Calculated properties

compound & case & method & remark & quadrupole coupling C_Q of ²H [MHz] & field-gradient asymmetry η \\
\hline
amorphous ternary oxide containing indium and zinc in a mole ratio of 1 to 3 & H atom (neighbours In at 1.81 Å (which has 4 O), Zn at 1.94 Å (3 O), Zn at 2.20 Å (4 O); nearest O at 2.57 and 2.64 Å) at an O vacancy holding two H (charge +2; as one H on metal and a hydroxyl; the missing O was bonded to 1 In and 3 Zn; nearest metals In at 1.9 Å, Zn at 2.2 Å, Zn at 2.2 Å, Zn at 2.3 Å and In at 3.3 Å) & r²SCAN & such values missed their lab check, which had only other elements; a learned potential made the glass & 0.045 & 0.52 \\
amorphous ternary oxide containing indium and gallium in a mole ratio of 2 to 1 & H atom (neighbours In at 1.83 Å (which has 5 O), In at 1.98 Å (5 O); nearest O at 2.42 and 2.55 Å) at interstitial H (charge -1; as H on metal; nearest metals In at 1.8 Å, In at 2.0 Å, In at 3.0 Å, In at 3.4 Å and Ga at 3.5 Å) & r²SCAN & such values missed their lab check, which had only other elements; a learned potential made the glass; usually not the lowest form at this charge; includes a lasting rearrangement of the glass & 0.057 & 0.31 \\